r2SCAN with HSE06 band edges gives Hf on Zn's site in ZnInGaO4 [R3m] (with the pure elements as reservoirs) (remark: not checked against measurements) a formation energy with the Fermi level at midgap of -6.73 eV and a thermodynamically stable charge state at E_F = E_VBM + E_g/2 of 2 e.
r2SCAN+rVV10 gives trimethylaluminium adsorbed on a full inhibitor layer of butanethiol (bound by BuSH → C4H9S* + ½ H2; 5.7 per nm²) on clean (0001) surface of ruthenium (A = 1.57 nm² per cell) a shortest aluminum–hydrogen distance, from the molecule to an inhibitor of 2.41 angstrom, a height of the precursor Al atom above the topmost heavy atom of the undisturbed layer of 2.3 angstrom and a net Bader charge on the adsorbed molecule of 0.01 e.
DFT-r2SCAN gives InLi2Pd [F-43m, #216] an a-axis length of 6.357 angstrom.
DFT-r2SCAN gives wurtzite AlN with Sc on 33.3% of the cation sites ((0001) film at -3% biaxial strain, one quasi-random Al32Sc16N48 cell, single domain) (remark: not checked against measurements) an elastic stiffness coefficient c11 (Voigt notation) of 340 GPa, an elastic stiffness coefficient c12 (Voigt notation) of 168 GPa, an elastic stiffness coefficient c13 (Voigt notation) of 137 GPa, an elastic stiffness coefficient c33 (Voigt notation) of 296 GPa and an elastic stiffness coefficient c44 (Voigt notation) of 79 GPa.
PBEsol + dilute-defect thermodynamics gives Al_i in Al3Li [Pm-3m, #221] (most stable open-site configuration found, dumbbells excluded) (remark: not checked against measurements) an effective formation energy at 300 °C in the stoichiometric crystal of 2.56 eV, an apparent activation energy of defect formation at 300 °C for a 0.2 at.% Al excess of 2.55 eV and an apparent activation energy of defect formation at 300 °C for a 0.2 at.% Li excess of 2.58 eV.
transition-state theory on ωB97M-V//PBE0-D3(BJ) predicts that the gas-phase reaction TeH(iPr) → TeH2 + propene (remark: not checked against measurements; spin-contaminated) has a lg(k∞/s⁻¹) at T = 200 °C of -8.4, a lg(k∞/s⁻¹) at T = 300 °C of -4.4 and a lg(k∞/s⁻¹) at T = 400 °C of -1.6.
CCSD(T)//ωB97X-D3(BJ) gives dissociative ionization of gas-phase IrS2 by electron impact to give IrS⁺ + S + 2e⁻ (remark: not checked against measurements; a large triples correction) a thermodynamic threshold (T = 0 K) of 12.92 eV.
ωB97M-V//ωB97X-D3(BJ) predicts that the gas-phase dissociative electron attachment e⁻ + RuCpEt(CO)2 → RuEt(CO)2⁻ + Cp (remark: not checked against measurements) has a thermodynamic threshold (T = 0 K) of 2.24 eV.
transition-state theory on optB88-vdW//r2SCAN+rVV10 predicts that HfCl4 adsorbed on a full inhibitor layer of 1-hexene (bound by BuCHCH2 → C6H11* + ½ H2; 3.4 per nm²), less one molecule per cell, on bare W(110) (1.48 nm² cell) (remark: not checked against measurements; it binds more strongly between the inhibitors; rates may be too high at low temperature; with estimated vibrations) has an activation energy of non-dissociative desorption at 250 °C (Arrhenius) of 0.65 eV, a log10 of the rate coefficient for molecular desorption in s⁻¹ at 150 °C of 8.7, a log10 of the rate coefficient for molecular desorption in s⁻¹ at 250 °C of 10.2 and a log10 of the rate coefficient for molecular desorption in s⁻¹ at 350 °C of 11.2.
r2SCAN+rVV10 gives the reaction O-AlEt2* + NH2 → O-AlEt(CH2CH2)* + NH3 (hydrogen abstraction by a radical; following O-H* + AlEt3 → O-AlEt2* + C2H6; the grafted Al is bonded to one O and one OH of the surface) on α-cristobalite SiO2(101) surface with 4.9 single silanol groups/nm² (in-plane supercell area of 1.63 nm²) a position of the slab's highest filled level on the vacuum scale prior to the reaction step of -5.91 eV, an energy of the slab's lowest unoccupied state relative to the vacuum level before reaction of -1.64 eV and an out-of-plane dipole moment change per cell from the starting surface to the transition state (outward positive) of 0.34 e Å.
DFT-r2SCAN predicts that an In atom (neighbours O at 2.07, 2.09, 2.14, 2.14 and 2.23 Å; nearest metal Ga at 3.11 Å; 4.77 Å from the defect) at an O vacancy (charge +1; the missing O was bonded to 1 In, 1 Ga and 2 Zn; nearest metals Ga at 1.9 Å, Zn at 2.2 Å, Zn at 2.2 Å, In at 2.4 Å and In at 3.5 Å) in amorphous InGaZnO_x (In/Ga/Zn molar ratio 3/2/1) (remark: not checked against measurements; a learned potential made the glass; it may ionize in a larger cell; this method's Ga and In couplings were 30 to 70% too small in two measured radicals; the isotropic part lacks core polarization; this form is never the stable one in HSE06) has an isotropic part of the ¹¹⁵In hyperfine tensor of 103 MHz, a ¹¹⁵In A-tensor principal value (smallest by absolute value) of 99.0 MHz, a principal value of A(¹¹⁵In) with the second-largest magnitude of 100 MHz and a principal ¹¹⁵In hyperfine coupling constant of greatest magnitude of 111 MHz.
RPBE + transition-state theory with r2SCAN vibrations gives V_AlV_Mo in Al8Mo3 [C2/m, #12] (cell_angle_beta 101) (remark: the same calculation in r2SCAN missed its lab check on diffusion in compounds; a lower path may exist; uses lower magnetic states in which it wasn't relaxed) a log10 D_d ∥ b (defect diffusivity in cm²/s, T = 300 °C) of -26.7.
transition-state theory on optB88-vdW//r2SCAN+rVV10 predicts that the reaction BuNH2 → C4H10N* + H* (by N-H scission; BuNH2 = butylamine) on bare Cu(111) (0.88 nm² cell, gas at 10 Pa) (remark: r2SCAN+rVV10 missed its lab check on sticking probabilities; assumes that the H is carried off) has a log10 of the site-normalized net reaction rate in s⁻¹ at 150 °C, with competing channels neglected of -5.4, a log10 of the site-normalized net reaction rate in s⁻¹ at 250 °C, with competing channels neglected of -4.3, a log10 of the site-normalized net reaction rate in s⁻¹ at 350 °C, with competing channels neglected of -3.6 and a log10 of the site-normalized net reaction rate in s⁻¹ at 450 °C, with competing channels neglected of -3.0.
harmonic transition-state theory on rev-vdW-DF2 predicts that the reaction cyclo[C(CH3)(O)CHCHCHCH]* → (MeCp)* + O* on Ir(111) (remark: this method missed its lab check on barriers) has a log10(k_f/s⁻¹) at 200 °C of 3.8, a log10(k_f/s⁻¹) at 300 °C of 5.5, a log10(k_f/s⁻¹) at 400 °C of 6.6 and a log10 of the site-normalized backward rate constant in s⁻¹ at unit coverages, 300 °C of 1.5.
a collision-limit estimate on r2SCAN-D4//PBE0-D3(BJ) gives the gas-phase reaction InCl2(NEt2) → InCl2 + NEt2 (remark: not checked against measurements) a log10 of the upper limit to the high-pressure-limit rate constant (s⁻¹) at 200 °C of -3.2, a log10 of the upper limit to the high-pressure-limit rate constant (s⁻¹) at 300 °C of 0.8 and a log10 of the upper limit to the high-pressure-limit rate constant (s⁻¹) at 400 °C of 3.5.
r2SCAN+rVV10 gives SiMe3Cl adsorbed on bare Ge(100), with buckled dimers (p(2×2)) (undissociated, 0.78 molecules/nm²) an E_def(surface) of 0.05 eV, a deformation energy of the adsorbate of 0.05 eV, an interaction energy of the deformed adsorbate and surface of -0.71 eV and a nonlocal correlation contribution to the adsorption energy (dispersion) of -0.36 eV.
B3LYP-D4/C-PCM predicts that the aqueous cleavage of the Si-O bond of Si(OSi(OH)3)2F-OSi(OH)3 (a cluster model of SiO2) by F⁻ (associative pathway, 3 additional explicit waters, etchant concentration 1 mol/L) (remark: this method missed its lab check) has a Gibbs free energy rise ΔG (25 °C, between the two barrier-defining points of ωB97M-V) of 83.8 kJ/mol.
r2SCAN+rVV10 gives a free-standing (111) slab of monoclinic (P21/c) HfO2 with 2 cation layers (after in-plane lattice relaxation, areas referred to the as-cut slab, bare surfaces) (remark: not checked against measurements; the film left that phase as it relaxed, and what it became depends on the search; the k-mesh can miss a band edge) an average ionization potential of the two surfaces of 7.83 eV, a χ (mean of both faces) of 2.62 eV and a theoretical energy gap (counting any surface states) of 5.21 eV.
rev-vdW-DF2 predicts that Ge_Ni in δ-Ni2Si(100) (Ni-terminated, 0.7 Å below the surface) (germanium atom shifts off its nominal site on relaxing, crystal axes b < a < c) (remark: this method missed its lab check on pure metals; the clean slab may be magnetic) has a formation energy of substitutional Ge on the Ni site, referenced to solid Ge and ferromagnetic solid Ni of 0.12 eV.
ωB97M-V without VV10//ωB97X-D3(BJ) gives gaseous GeH(OH)2 (name: hydridodihydroxogermanium) a permanent dipole moment (PDM) of 2.05 D.
HSE06-D3(BJ)//r2SCAN+rVV10 gives a neutral As atom on Si's site in H-covered Si(001)-2×1, strained by −3.0% in its plane (2.22 nm² cell) (remark: r2SCAN+rVV10 missed its lab check; its electronic state is in doubt) a ΔE_seg (L9 → L1, surface layer), <0 favourable of 0.47 eV, an E_seg, 9th → 2nd layer (negative if favorable) of 0.08 eV, an energy of the atom in the third layer between the dimer rows relative to the ninth layer of 0.22 eV, a segregation energy from the ninth to the third atomic layer (under a dimer row), negative if favourable of 0.00 eV, a ΔE(9→4) between dimer rows, negative when favorable of 0.11 eV and a ΔE(9→4) under a dimer row, negative when favorable of 0.00 eV.
PBEsol ΔSCF on HSE06 geometries predicts that a Si atom (bonded to 1 H at 1.48 Å, 1 N at 1.77 Å and 2 C at 1.89 to 1.90 Å; 0.7 Å into the 4H-SiC from the interface) in a stack of nitrided SiO2 layer on (11-20)-oriented 4H-SiC (remark: atoms' shifts narrowly missed their lab check; one small model of the interface; the frozen core made Si's shifts 12% too large in test molecules) has a Si 2p core-electron binding energy shift (ΔCEBE), with the 4H-SiC interior average set to zero of 0.38 eV, an initial-state Si 2p binding-energy shift, referenced to the average in the 4H-SiC interior of 0.04 eV and a Si 2p final-state shift vs. the mean BE inside the 4H-SiC of 0.34 eV.
rev-vdW-DF2 predicts that cyclo[CH(SiI)CHCHCHCH]* ⟶ (Cp)* + SiI* on NiSi2(111) with Si termination (remark: not checked against measurements) has a reaction energy at infinite separation of the adsorbed species of 0.21 eV.
DD-PBE0 on HSE06 geometries gives N on O's site in Si2N2O [Cmc21] (charge 0, spin 1/2, about Cs symmetry) an integrated spin density summed over all N sites of 0.98 electrons, an integrated spin density summed over all O sites of 0.01 electrons and an integrated spin density summed over all Si sites of 0.01 electrons.